We ran PBEsol on r2SCAN+rVV10 geometries on an isolated slab with 6 metal-atom layers built from bulk ferroelectric Pca21 HfO2 in the (001) orientation (polar axis c, 1×2 cell, with 2 × (OH⁻ added on the positive face and H⁺ added on the negative face), doped with 1 Al for Hf and 1 interstitial H per 52 Å² cell, dopants in the outermost cation layer at the polarization's positive face) (remark: the same calculation in r2SCAN+rVV10 missed its lab check) and found that its ΔE_seg vs. mid-slab site (< 0 if segregation is favored) is -1.390 eV per Al.
We ran r2SCAN on r2SCAN+rVV10 geometries on an isolated slab with 6 metal-atom layers built from bulk ferroelectric Pca21 ZrO2 in the (100) orientation (polar c axis, 1×2 surface cell (51 Å²), unpassivated, 2 Al_Zr + 1 V_O per cell, Al in the surface cation layer) (remark: the same calculation in r2SCAN+rVV10 missed its lab check; includes the doped film's leaving its phase with the dopants in the middle) and found that its ΔE_seg vs. mid-slab site (< 0 if segregation is favored) is -0.558 eV per Al.